r2SCAN meta-GGA run on cubic Ba2O6PtTi in Fm-3m finished: Pugh's ratio B/G = 1.82, longitudinal sound velocity v_L = 6.29 km s⁻¹, sound velocity v_T (shear mode) = 3.54 km s⁻¹, average elastic wave velocity v_m = 3.94 km s⁻¹, θ_D = 500 K, κ_min = 1.4 W m⁻¹ K⁻¹